{"formula": "gaseous Rh(OOH)F5", "xc": "r2SCAN-D4//ωB97X-D3(BJ)", "remark": "spin-contaminated; a ground state's spin is unsure; a species has a lower, rearranged form", "energy of the quartet relative to the doublet [kJ/mol]": -3.6}